According to DD-r2SCANH, Cr substituting for Pt in HfZrPtSe6 in Cm (16.7% Cr) has a maximum site-projected spin moment of 3.041 μ_B.
According to PBEsol, Cr substituting for V in VNiGe in P63mc (1 in 12) (remark: doubtful) has a maximum site-projected spin moment of 2.313 μ_B.